First-principles data

| Crystal | Symmetry | Theory | Lowest Γ-point phonon frequency excluding acoustic modes (imaginary reported as negative) [cm-1] |
|---|---|---|---|
| TiVCrMn | P4mm | GGA-PBEsol | 168.9 |